At the r2SCAN level, a Zn atom (bonded to 4 O; 2.48 Å from the defect) at interstitial H (charge -1; as a hydroxyl; nearest metals Ga at 2.4 Å, Zn at 2.5 Å, Zn at 2.5 Å, Zn at 2.9 Å and Ga at 3.1 Å) in amorphous InGaZnO4 of low density (5.53 g/cm³) (remark: not checked against measurements; a learned potential made the glass; it may ionize in a larger cell; metals trap two of the electrons, and in HSE06 such forms are almost never as stable as charge +1; includes a lasting rearrangement of the glass; without the cell's charged background, about 0.2 eV higher per unit of positive charge; with the core hole its sign may differ) shows an initial-state Zn 1s binding-energy shift (relative to its element's mean in the defect-free film) of 0.32 eV and an initial-state Zn 1s binding-energy shift (relative to the same atom without the defect) of -0.08 eV.